Calculated properties

* ScMgZr in P4mm: isotropic Eliashberg theory in PBEsol isotropic Migdal–Eliashberg critical temperature 1.0 K